{"compound": "tetragonal Mg2BaCsF7", "space_group": "P4/mmm, #123", "method": "HSE06 hybrid DFT", "calculated band-gap energy [eV]": 8.40}